First-principles data

compound & space group & case & method & remark & result \\
\hline
Mn$_2$MgF$_6$ & R$\bar{3}$, No. 148 & - & PBEsol+U+SOC & - & calculated E$_{gap}$ 3.9 eV \\
D019 SnTi$_3$ & P6$_3$/mmc, No. 194 & tantalum replacing tin, 1 out of 6 & r2SCAN+SOC & - & mean density of states in a window of roughly ±0.4 eV centred on E$_F$ 1.088 states/eV per atom \\
NiPt$_8$(100) & I4/mmm, No. 139 & 12.3 Å thick film & hybrid DFT (HSE06) & - & mean density of states in a window of roughly ±0.2 eV centred on E$_F$ 0.589 states/eV per atom; spin polarization around the Fermi energy -16.83 %; max. atomic spin moment m$_s$ 1.521 Bohr magnetons \\
Ca3Ag3AsSb2 & P-62m & (10-10) surface, 6.3 Å film & DFT-PBEsol & - & surface energy σ 0.9 J m⁻² \\
SnIn$_2$Zr$_5$ & I4/mcm, No. 140 & germanium replacing indium, 1 out of 8 & SG4 & - & mean density of states in a window of roughly ±0.4 eV centred on E$_F$ 1.097 states/eV per atom \\
Ga$_4$In$_2$PSb$_5$ & P3m1, No. 156 & tin replacing antimony (site 2 of 5), 5% Sn doping & r2SCAN+D3(BJ) & doubtful & net μ$_{spin}$ per cell 0.406 Bohr magnetons; max. atomic spin moment m$_s$ 0.024 Bohr magnetons \\
Al$_5$GaFe$_4$(110) & P4/mmm, No. 123 & 6.2 Å thick film & hybrid DFT (HSE06) & doubtful & work function Φ 4.3 eV \\
AlLaCa$_2$N & P2/m, No. 10 & zinc replacing aluminum, 1 out of 6 & DFT-PBEsol & - & mean density of states in a window of roughly ±0.4 eV centred on E$_F$ 0.765 states/eV per atom \\
In2Sn7 & P-31m & (10-11) surface, 8.5 Å film & MVS & - & mean density of states in a window of roughly ±0.2 eV centred on E$_F$ 0.506 states/eV per atom \\
TiEuO$_3$Cl(100) & C2/m, No. 12 & 9.3 Å thick film & DFT (r2SCAN) & - & electron affinity (EA) 5.8 eV \\
Al$_4$AgTi$_3$ & P2/m, No. 10 & neutral aluminum monovacancy (next to 2 Ag, 4 Al and 6 Ti), 32 atoms per supercell, pure elements as reference & SevenNet-0 (machine-learned potential) & - & ΔE$_f$ 1.9 eV \\
Co3IrAlGa3 & Pmmm & - & DFT-PBEsol & - & mean density of states in a window of roughly ±0.4 eV centred on E$_F$ 0.516 states/eV per atom; Hill shear modulus 86.71 GPa; isotropic Young's modulus in the Voigt–Reuss–Hill (VRH) scheme 228.8 GPa; highest zone-center phonon frequency of the computed cell 337.6 cm⁻¹; mixing energy relative to Co$_3$IrAl$_4$ and Co$_3$IrGa$_4$ in the Pmmm structure 12.11 meV/atom; Poisson's ratio (Voigt–Reuss–Hill average) 0.319 \\
Rh$_4$Mg$_8$Ca & C2/m, No. 12 & neutral antisite magnesium on the rhodium sublattice, 26-atom simulation cell & DFT-PBEsol & - & mean density of states in a window of roughly ±0.4 eV centred on E$_F$ 0.452 states/eV per atom \\
chalcopyrite CdGeAs2 & I-42d & N substituting for As, 1 in 16 & DFT (r2SCAN) & - & a-axis length 5.938 Å; unit cell dimension c 11.01 Å; mean distance between the dopant and its 4 nearest neighbours 2.146 Å; ΔV$_{atom}$/V$_{atom}$ -3.898 % \\
Sc3FeAg2 & Cmmm & - & DFT (LDA) & doubtful: it includes the strain energy of another functional's geometry & formation energy -0.3 eV atom⁻¹ \\
W$_5$MoTa$_{12}$ & P$\bar{1}$, No. 2 & dopants far apart & HSE03 & doubtful: it includes the strain energy of another functional's geometry & E$_{int}$ of the pair (< 0 for attraction) -0.007 eV \\